Compound; Space group; System; Theory; Remark; Result
KLaGeS₄; P2₁, #4; holes; HSE06 + spin-orbit coupling; -; "thermopower at 900 K for a doping level of 1e+18 cm⁻³ 675 uV/K; thermopower at 900 K for a doping level of 1e+19 cm⁻³ 477 uV/K; thermopower at 900 K for a doping level of 1e+20 cm⁻³ 279 uV/K; thermopower at 900 K for a doping level of 1e+21 cm⁻³ 93 uV/K"
Zn2SnTe4; P-42m; electrons; r2SCAN + spin-orbit coupling; The undoped crystal's own electrons and holes change the coefficient by 10 μV/K or more up to 10¹⁹ per cm³ at 300 K, up to 10¹⁹ at 600 K and up to 10²⁰ at 900 K, and the second set's often at heavier doping and lower temperature too. Those values hang on the gap, and on giving electrons and holes the same relaxation time. r2SCAN usually makes a gap too narrow. HSE06 gives these bands a gap of 0.19 eV; "thermopower at 900 K for a doping level of 1e+18 cm⁻³ -56 uV/K; thermopower at 900 K for a doping level of 1e+19 cm⁻³ -73 uV/K; thermopower at 900 K for a doping level of 1e+20 cm⁻³ -120 uV/K"
BaAu₂SiS₄; I222, #23; holes; HSE06 + spin-orbit coupling; -; "thermopower at 900 K for a doping level of 1e+18 cm⁻³ 549 uV/K; thermopower at 900 K for a doping level of 1e+19 cm⁻³ 352 uV/K; thermopower at 900 K for a doping level of 1e+20 cm⁻³ 167 uV/K"
Cu₄SiP₈; I4₁/a, #88; holes; r2SCAN + spin-orbit coupling; The undoped crystal's own electrons and holes change the coefficient by 10 μV/K or more up to 10¹⁸ per cm³ at 900 K, and the second set's often at heavier doping and lower temperature too. Those values hang on the gap, and on giving electrons and holes the same relaxation time. r2SCAN usually makes a gap too narrow. HSE06 gives these bands a gap of 1.91 eV; "thermopower at 900 K for a doping level of 1e+18 cm⁻³ 742 uV/K; thermopower at 900 K for a doping level of 1e+19 cm⁻³ 555 uV/K; thermopower at 900 K for a doping level of 1e+20 cm⁻³ 357 uV/K; thermopower at 900 K for a doping level of 1e+21 cm⁻³ 163 uV/K"